Compound  Space group  System  Functional  Remark  Result
SiO₂ (amorphous, surface OH: 4.1 nm⁻²)  -  band of the antisymmetric C-H stretch of CH3 bonded to N (the higher in wavenumber of 2 such; 2 modes per cell) at the reacting site before the step O-H* + (O)2Hf(C5H5)(NMe2)* → (O)3Hf(C5H5)* + HNMe2 (earlier: HfCp(NMe2)3 binds at O-H and loses NMe2 as HNMe2, then the grafted group loses NMe2 as HNMe2 to another O-H), 1.5 nm² cell  GGA-PBEsol  not checked against measurements; one small patch, and a learned potential made the glass  per-cell infrared absorption intensity for light polarized normal to the surface 0.7 km/mol
rutile O₂Sn  P4₂/mnm, tetragonal  Ti(Sn), net spin 1 μB at charge +1 and 0 μB at charge 0  HSE  such barriers missed their lab check, and real ones can be far lower  classical e⁻ capture barrier (CCD curve crossing, q_initial = +1) 0.36 eV
a-In–Ga–Zn–O with cation ratio In:Ga:Zn = 1:4:1  -  H atom (neighbours Ga at 1.70 Å (which has 4 O), Ga at 1.75 Å (4 O); nearest O at 2.42 and 2.43 Å) at interstitial H (charge -1; as H on metal; nearest metals Ga at 1.7 Å, Ga at 1.8 Å, Ga at 2.7 Å, Ga at 2.9 Å and Zn at 3.2 Å)  HSE06 on r²SCAN geometries  such values missed their lab check, which had only other elements; a learned potential made the glass; usually not the lowest form at this charge  ²H quadrupole coupling C_Q (eQV_zz/h) 0.088 MHz; electric-field-gradient (EFG) asymmetry η 0.10
CoSi2  Fm-3m  interstitial Fe  r²SCAN  not checked against measurements  dissolution energy of Fe, referenced to bulk Fe -0.30 eV
a-GaZnO (Ga:Zn = 1:2)  -  Ga atom (bonded to 4 O at 1.84 to 1.89 Å), defect-free, quenched sample 6  HSE06 on r²SCAN geometries  such values missed their lab check; a learned potential made the glass  quadrupole interaction constant C_Q of the ⁷¹Ga nucleus 17.4 MHz
shorted metal-ferroelectric-metal structure of Pca2_1 ZrO₂(001) with W(110) as top and bottom electrodes  -  8 cation planes thick, bcc W strained to fit the film, abrupt single-domain model, polarization counted from cubic fluorite, with 1/2 O added for each outermost cation at its top interface, polarized toward the top interface  r²SCAN+rVV10  not checked against measurements  normal component of the electric field within the film (negative if directed against the polarisation) -1.5 MV/cm
gaseous Pd(hfac)  -  name: (hexafluoroacetylacetonato)palladium  binary-encounter-Bethe (BEB) theory on G0W0 levels//ωB97X-D3(BJ)  not checked against measurements  k_ion (Maxwellian electrons, kBT = 2 eV) 4e-16 m³/s; k_ion (Maxwellian electrons, kBT = 3 eV) 3.3e-15 m³/s; k_ion (Maxwellian electrons, kBT = 5 eV) 2.3e-14 m³/s; k_ion (Maxwellian electrons, kBT = 10 eV) 1.3e-13 m³/s
Nb at the coincidence interface of Cu(111) with Ru(0001)  -  one solute atom per 0.72 nm², matched at 13:12 surface cells, rotated by 16.1°, Ru strained by -2.7% and -2.7%  RPBE  the same calculation in r2SCAN missed its lab check; an idealized interface, with no sites tried inside the Ru; the conductor would break within itself first  free-surface minus interface segregation energy per solute atom (Rice-Wang, negative = embrittling), with the solute on the Cu fracture surface 0.99 eV
cubic O₃Y₂  -  Vac(O)-Ca(Y) pair, in its lowest form at each charge  r²SCAN  the supercell may bias an open shell's anisotropy; not checked against measurements  minimum principal component of the elastic dipole tensor for q = 0 (positive = expansive) 1.7 eV; intermediate eigenvalue of the elastic dipole tensor in charge state 0 (positive for lattice expansion) 2.1 eV; P1 in the 0 charge state (elastic dipole principal values ordered P1 ≥ P2 ≥ P3, positive for dilatation of the crystal) 2.6 eV
Si2N2O  Cmc21  vanadium (V, which isn't a vacancy) on Si's site, net spin 0 μB at charge +1 and 1 μB at charge 0  HISS  such values missed their lab check  vertical PL energy, conduction band electron captured by the defect at q = +1 4.78 eV; vertical absorption energy for exciting an electron from the defect at charge 0 to the conduction band 6.74 eV; vertical transition energy for radiative hole capture, initial charge state 0 0.69 eV; vertical optical transition energy for hole ionization at q = +1 2.65 eV
gaseous Ga(MeCp)Me2  -  name: dimethyl(methylcyclopentadienyl)gallium  binary-encounter-Bethe (BEB) theory on G0W0 levels//ωB97X-D3(BJ)  not checked against measurements  k_ion (Maxwellian electrons, kBT = 2 eV) 1e-15 m³/s; k_ion (Maxwellian electrons, kBT = 3 eV) 6.8e-15 m³/s; k_ion (Maxwellian electrons, kBT = 5 eV) 3.9e-14 m³/s; k_ion (Maxwellian electrons, kBT = 10 eV) 1.9e-13 m³/s
H₂ adsorbed on CsCl-type RuSi(110), Ru/Si termination, H precoverage 14.4 nm⁻²  -  0.97 nm² cell  r²SCAN+rVV10//rev-vdW-DF2  the same calculation in rev-vdW-DF2 missed its lab check on clean surfaces; it binds differently on the clean surface  shift in adsorption energy vs. the clean surface (positive if weaker) 0.43 eV
a-InZnO (In:Zn = 1:5)  -  Zn atom (bonded to 4 O; 2.73 Å from the defect) at interstitial H (charge -1; as a hydroxyl; nearest metals Zn at 2.4 Å, Zn at 2.4 Å, Zn at 2.4 Å, Zn at 2.6 Å and Zn at 2.7 Å)  r²SCAN  not checked against measurements; a learned potential made the glass; metals trap two of the electrons, and in HSE06 such forms are almost never as stable as charge +1; includes a lasting rearrangement of the glass; without the cell's charged background, about 0.2 eV higher per unit of positive charge; with the core hole its sign may differ  Zn 1s binding energy shift in the initial-state approximation, relative to the Zn mean in the pristine film 0.17 eV; initial-state zinc 1s core-electron binding energy minus that of the same atom without the defect 0.27 eV
the aqueous cleavage of the Ge-O bond of Ge(OH)3-OSiH3 (a cluster model of SiGe's oxide) by F⁻  -  1 further explicit water, etchant at 1 mol/L, associative path  LC-ωPBE-D3(BJ)/SMD//B3LYP-D4  this method missed its lab check; the change with temperature is unreliable; with so few waters the barrier may be far off  log10 of the reaction rate per bond in 1/s from the Eyring equation at 80 °C with 1 M etchant 3.6
a-InGaZnO₄, initially bare, with O swapped for 2 Cl at 0.9 nm⁻²  -  recoil ejection of ZnCl from the surface, kick along the outward normal to the group ZnCl as a whole with ligands that it shared with its neighbours, which has 2 Zn-O, 1 Zn-Cl and 1 Cl-Zn bonds to the surface and whose Zn lies 1.37 Å below the highest atom, 1.16 nm² cell at 0 K  HSE06 on r²SCAN geometries  not checked against measurements; a learned potential made the glass  single-point removal energy of neutral ZnCl with no geometry optimization 6.51 eV
anatase TiO₂(001) hydroxylated to 4.7 terminal OH groups/nm²  -  F atom (bonded to Ti of the surface; one of 2 alike) of reacted F2 (split into 2 × F (on Ti)), coverage 0.78 per nm²  PBEsol ΔSCF on r²SCAN+rVV10 geometries  its lab check passed, but had no case like this; the real surface's full reconstruction is left out; other products may be lower  EB(F 1s) (adsorbate-free surface E_vac = 0, calibrated to one experimental line) 689.63 eV